hybrid DFT (HSE06) predicts that the (101) surface of Ti4IrRh (P4/mmm) (5.8 Å film) has a near-Fermi-level density of states (DOS, window half-width ≈ 0.2 eV) of 0.644 states/eV per atom.
hybrid DFT (HSE06) predicts that the (111) facet of Ni2As (No. 225) (thickness t = 6.2 Å) has a near-Fermi-level density of states (DOS, window half-width ≈ 0.2 eV) of 0.439 states/eV per atom.
TASK predicts that the (001) surface of SrMgGe3 (Cmcm) (8.1 Å film) has a near-Fermi-level density of states (DOS, window half-width ≈ 0.2 eV) of 0.245 states/eV per atom.
DFT (r2SCAN) predicts that the (110) facet of half-Heusler TiNiSb (thickness t = 6.2 Å) has a near-Fermi-level density of states (DOS, window half-width ≈ 0.2 eV) of 0.679 states/eV per atom.